Calculated properties

Sr4Pb4S4Te3Se in No. 160
functional: AM05
remark: doubtful: it includes the strain energy of another functional's geometry
ΔH_mix relative to SrPbSSe (R3m) and SrPbSTe (R3m): 8.598 meV atom⁻¹